Calculated properties

When Li2FeGaO4 (space group P2/m) is calculated with r2SCAN+U, the distance to the next valence band of its spin is 0.12 eV.

We ran r2SCAN+U on BaYCuCoO5 (space group P4/nmm) and found that its distance to the next valence band of its spin is 0.00 eV.

When KEuMnO3 (space group Cmcm) is calculated with r2SCAN+U, the distance to the next valence band of its spin is 0.00 eV.

We ran r2SCAN+U on Sr$_3$MnSn$_2$O$_9$ (space group P-3m1) and found that its distance to the next valence band of its spin is 0.00 eV.

When Rb2CoCl5 (space group P2/m) is calculated with r2SCAN+U+rVV10, the distance to the next valence band of its spin is 0.12 eV.

We ran r2SCAN+U on Na$_2$Ni$_2$MnO$_6$ (space group C2/m) and found that its distance to the next valence band of its spin is 0.29 eV.

We ran r²SCAN on Na2CaRuO4 (space group Imma) and found that its distance to the next valence band of its spin is 0.00 eV.

When Ba$_4$Y$_2$Cu$_6$O$_{13}$ (YBCO6.5) (space group Fmmm) is calculated with r²SCAN, the distance to the next valence band of its spin is 0.00 eV.

When La3CoGaS7 (space group P63) is calculated with r²SCAN, the distance to the next valence band of its spin is 0.00 eV.

When NaLiNpBr$_6$ (space group P-31c) is calculated with r2SCAN+rVV10, the distance to the next valence band of its spin is 0.01 eV.

When LiOsF$_6$ (space group R-3) is calculated with r²SCAN, the distance to the next valence band of its spin is 0.03 eV.

We ran r²SCAN on Na$_3$LiPu$_2$O$_6$ (space group C2/m) and found that its distance to the next valence band of its spin is 0.00 eV.

When Cd3MnBr8 (space group R-3m) is calculated with r2SCAN+U+rVV10, the distance to the next valence band of its spin is 0.15 eV.

When CsCuRhF$_6$ (space group Imma) is calculated with r²SCAN, the distance to the next valence band of its spin is 0.32 eV.

We ran r2SCAN+rVV10 on CsLuMnSe$_3$ (space group Cmcm) and found that its distance to the next valence band of its spin is 0.00 eV.

We ran r²SCAN on AlMnLa2S6 (space group P21/c) and found that its distance to the next valence band of its spin is 0.07 eV.